Calculated properties

Calculations on hexagonal Ru(10-10) on an orthorhombic Bi2TeO5(100) substrate with r²SCAN+rVV10 with HSE06 band edges (remark: this method failed a lab check: a barrier's change between two metals on one substrate) yield an n-type barrier height of 0.92 eV and a p-type barrier height of 2.17 eV.